r2SCAN + SOC predicts that B4Fe2Mg in #71 has a MCA constant of 0.73 MJ/m³ and a magnetocrystalline anisotropy energy of 0.13 meV per magnetic atom.